Computed values

r2SCAN gives FeSbO4 in I4_1md a formation energy of -1.61 eV per atom.
r2SCAN gives La2MgAg4In in P4/mmm a formation energy of -0.32 eV per atom.